{"formula": "Li2MgSiS4", "sg": "I-4", "case": "-2% biaxial strain in the (001) plane", "xc": "DFT-HSE06", "computed bandgap [eV]": 4.6}